Simulation summary

Compound; Theory; Enthalpy of formation [eV/atom]
tetragonal LaSeF; r2SCAN; -3.34